Simulation summary

According to constrained RPA (on r2SCAN's bands without spin), CrOCl (Pmmn) (bands: r2scan) has a repulsion U in the frontier d bands by constrained RPA of 3.6 eV, a Hund's coupling J in the frontier d bands by constrained RPA of 0.47 eV, a ratio U/W of the frontier d bands by constrained RPA of 1.92 and a ratio of the cost of moving an electron between two ions to its orbitals' spread by hopping of 3.65.